{"formula": "aluminum", "sg": "#225", "case": "neutral H_i, 27-atom host supercell", "xc": "PBE+D3(BJ)", "remark": "doubtful", "average DOS within approximately ±0.4 eV of the Fermi level [states/eV per atom]": 0.420}
{"formula": "CuAl2SiN4", "sg": "P-6m2", "case": "neutral Al-on-Cu antisite, 32-atom cell", "xc": "RPBE", "average DOS within approximately ±0.4 eV of the Fermi level [states/eV per atom]": 0.115}
{"formula": "rock-salt quicklime", "case": "(001) face, 7.2 Å thin film", "xc": "rigid-ion Morse (force field)", "surface energy γ [J m-2]": 0.81, "experiment": "CaO (Fm-3m): mean surface energy 1.31 J/m² (298 K, surface enthalpy)"}
{"formula": "Mo5Nb", "sg": "#65", "case": "(010) face, 4.5 Å thin film", "xc": "GGA-PBEsol", "surface energy γ [J m-2]": 2.92}
{"formula": "Al2PAs", "sg": "Cm", "case": "(010) surface, 4.0 Å film", "xc": "HSE06+D4", "VBM depth below vacuum [eV]": 6.33}
{"formula": "Heusler SnAg2Li", "sg": "#225", "case": "neutral Vac_Sn, 32-site supercell, all Δμ = 0 relative to the elemental phases", "xc": "GGA-PBEsol", "remark": "doubtful", "ΔEf [eV]": 1.85}
{"formula": "ordered ZnSe0.5Te0.5", "sg": "#156", "case": "(11-20) face, 8.4 Å thin film", "xc": "r2SCAN+D3(BJ)", "VBM depth below vacuum [eV]": 5.78}
{"formula": "Ba2HF3", "sg": "#160", "xc": "PBE0@PBE", "calculated bandgap [eV]": 6.05}
{"formula": "ZrHfGe2O8", "sg": "#82", "case": "neutral Vac_Ge (site 1 of 2), 24-atom host supercell", "xc": "HSE06@PBE", "calculated maximum gap around the Fermi energy [eV]": 3.336, "calculated occupied-unoccupied gap [eV]": 1.958, "cell spin magnetic moment [Bohr magnetons]": 4, "maximum site-projected spin moment [Bohr magnetons]": 0.428}
{"formula": "Al3YO6", "sg": "#12", "case": "neutral Vac_Al (6-fold site), 30-atom host supercell", "xc": "LDA", "cell spin magnetic moment [Bohr magnetons]": 2.999, "maximum site-projected spin moment [Bohr magnetons]": 0.335}
{"formula": "L12 Ir3Sc", "sg": "#221", "case": "(111) face, 11.2 Å thin film", "xc": "GGA-PBE", "work function φ [eV]": 4.50}
{"formula": "scheelite-type sodium perrhenate", "case": "(001) face, 5.8 Å thin film", "xc": "HSE06@PBE", "VBM depth below vacuum [eV]": 9.21}
{"formula": "Hf2Ti2N4BrCl3", "sg": "Pm", "xc": "PBE+D3(BJ)", "ρ [g/cc]": 5.204, "average nearest-neighbor distance [Å]": 2.202, "cell parameter a [Å]": 8.042, "b lattice parameter [Å]": 3.401, "lattice constant c [Å]": 9.004, "interaxial angle β in the conventional cell [degrees]": 115.8}
{"formula": "MoWO6", "sg": "P4mm", "xc": "PET-OMAD-S (machine-learned potential)", "highest zone-center phonon frequency of the computed cell [cm⁻¹]": 996.9}
{"formula": "MnCa3O4", "sg": "#12", "case": "Sc_Ca (site 1 of 2), biaxially strained by +0.5% in the (010) plane ({110} in cubic notation), 8.33% replaced by scandium", "xc": "PBE+U", "cell spin magnetic moment [Bohr magnetons]": 19.07, "maximum site-projected spin moment [Bohr magnetons]": 4.537}
{"formula": "dichromium pentoxide", "sg": "#59", "case": "2D form, 2 monolayers", "xc": "rev-vdW-DF2", "remark": "doubtful", "EA [eV]": 6.18}